Task: estimate the LDA result for a neutral H interstitial defect in Ba6S5Te (C2/m, #12) (calculated in a cell of 36 atoms).
Answer: calculated HOMO-LUMO gap 0.294 eV

Task: estimate the GAM result for a neutral Se monovacancy in YPd3Se4 (Pm-3n, #223) (calculated in a cell of 32 atoms).
Answer: calculated HOMO-LUMO gap 0.000 eV

Q: What does HISS give for stannite CCdTS?
A: The calculated HOMO-LUMO gap is 1.548 eV.

Task: estimate the LDA result for Ti6Al2O (Fm-3m, #225).
Answer: calculated HOMO-LUMO gap 0.000 eV

Task: estimate the SOGGA result for Sn substituting for Sb in LiMnSb (P4/nmm, #129) (substitution level 1/8).
Answer: calculated HOMO-LUMO gap 0.000 eV

Q: What does TASK give for Sn substituting for vanadium in palmierite-type strontium orthovanadate (25% Sn doping) (remark: doubtful: the cell's symmetry or starting geometry may have kept it from a lower structure)?
A: The calculated HOMO-LUMO gap is 0.000 eV.

Q: What does PBEsol give for Pd substituting for Hg in stannite Cu2HgSiTe4 (I-42m) (1 in 4)?
A: The calculated HOMO-LUMO gap is 0.000 eV.

Task: estimate the WC result for the neutral Te self-interstitial in Cd3Hg3S5Te (P3m1, #156) (calculated in a cell of 36 atoms).
Answer: calculated HOMO-LUMO gap 0.000 eV

Task: estimate the N12 result for Re substituting for Si (site 3 of 3) in HP2-silicon disulfide (P21/c, #14) (substitution level 1/12).
Answer: calculated HOMO-LUMO gap 0.373 eV

Task: estimate the vdW-DF3-opt1 result for 4H-germanium (P63/mmc, #194).
Answer: calculated HOMO-LUMO gap 0.070 eV

Task: estimate the r2SCAN result for Sn substituting for Fe in Rb3FeO3 (C2/m, #12) (substitution level 1/6).
Answer: calculated HOMO-LUMO gap 0.877 eV

Q: What does PBEsol give for S substituting for Cl in Rb2MnHgCl6 (I4/mmm, #139) (substitution level 1/18) (remark: not the ground state)?
A: The calculated HOMO-LUMO gap is 0.000 eV.

Task: estimate the TASK result for Al substituting for Sn in FrSnBr3 (Pm-3m, #221) (12.5% Al doping).
Answer: calculated HOMO-LUMO gap 0.000 eV

Task: estimate the PBEsol0 result for Au substituting for In (site 1 of 2) in bixbyite indium sesquioxide (substitution level 1/16).
Answer: calculated HOMO-LUMO gap 2.192 eV, total spin magnetic moment of the cell 2 μ_B and maximum local spin moment 0.965 μ_B

Task: estimate the HISS result for Hf substituting for Bi in a sheet of NiBi2F8 (substitution level 1/6) (remark: not the ground state).
Answer: calculated HOMO-LUMO gap 2.366 eV, total spin magnetic moment of the cell 5 μ_B and maximum local spin moment 1.818 μ_B

Task: estimate the PBE0-1/3 result for a neutral Al monovacancy in InAlB2N4 (Pmm2, #25) (calculated in a cell of 32 atoms).
Answer: calculated HOMO-LUMO gap 2.817 eV, total spin magnetic moment of the cell 1 μ_B and maximum local spin moment 0.372 μ_B

Q: What does DD-r²SCANH give for Au substituting for Pb (site 2 of 2) in PZT 50/50 (R3m, #160) (substitution level 1/8)?
A: The calculated HOMO-LUMO gap is 2.034 eV, the total spin magnetic moment of the cell is 1 μ_B and the maximum local spin moment is 0.419 μ_B.

Q: What does GW (G0W0@r²SCAN) give for Te substituting for Cl (site 2 of 3) in Cs5Nb2S4Cl9 (Immm, #71) (substitution level 1/18)?
A: The calculated HOMO-LUMO gap is 2.000 eV.

Task: estimate the PBEsol result for Bi substituting for Sn in K2CdSn (Cmcm, #63) (substitution level 1/8).
Answer: calculated HOMO-LUMO gap 0.000 eV

Q: What does LDA give for Al substituting for Sn (next to 4 S and 2 Se) in Pb2Sn2S3Se (Pm) (1 in 8)?
A: The calculated HOMO-LUMO gap is 0.000 eV.

Task: estimate the HSE06 result for a neutral As monovacancy (site 8 of 8) in InGa7As8 (Pm, #6) (calculated in a cell of 32 atoms).
Answer: calculated HOMO-LUMO gap 0.000 eV

Task: estimate the HSE06 result for neutral Sn on the Ge site (next to 1 Si and 3 Sn) in Si2GeSn (P3m1, #156) (calculated in a cell of 36 atoms).
Answer: calculated HOMO-LUMO gap 0.195 eV

Q: What does rev-vdW-DF2 give for Sb substituting for S (next to 3 Zr) in ZrSnS2Se2 (P3m1, #156) (substitution level 1/8)?
A: The calculated HOMO-LUMO gap is 0.000 eV.

Task: estimate the PBEsol result for Ge substituting for Ga in La5Ru3Ga2 (I213, #199) (substitution level 1/8).
Answer: calculated HOMO-LUMO gap 0.000 eV